At the r2SCAN+rVV10 level, a (01-12) slab of CsCuPd3Se4 (No. 156) (remark: may be polar) shows a surface energy of 0.53 J/m2.
According to r2SCAN meta-GGA, a (10-11) slab of CaY3CuAu3GaSi3 (No. 194) has a surface energy of 1.14 J/m2.
At the r2SCAN meta-GGA level, a (110) slab of Zn7PdTa16O48 (No. 12) shows a surface energy of 1.05 J/m2.
At the r2SCAN meta-GGA level, a (01-18) slab of SrPb2V2O8 (No. 166) (remark: perhaps lowered by a distortion) shows a surface energy of 0.39 J/m2.
According to r2SCAN meta-GGA, a (100) slab of Ta4Co2C (No. 227) has a surface energy of 3.37 J/m2.
According to r2SCAN meta-GGA, a (100) slab of Ti2GaGeC (No. 62) has a surface energy of 1.47 J/m2.
At the r2SCAN meta-GGA level, a (111) slab of TiW3 (No. 225) shows a surface energy of 3.34 J/m2.
At the r2SCAN meta-GGA level, a (211) slab of MgGa2Te4 (No. 82) shows a surface energy of 0.40 J/m2.
At the r2SCAN meta-GGA level, the (100) surface of KGa3O5 (P212121) shows a surface energy of 0.99 J/m2.
According to r2SCAN+rVV10, the (213) surface of Ag2HgGeTe4 (I-4) (remark: may be polar) has a surface energy of 0.43 J/m2.
At the r2SCAN meta-GGA level, the (001) surface of Tl2Cd3ZnO4(BO3)2 (Pbam) shows a surface energy of 0.65 J/m2.
At the r2SCAN meta-GGA level, a (21-34) slab of PdGa5Al3O14 (No. 146) (remark: may be polar) shows a surface energy of 1.42 J/m2.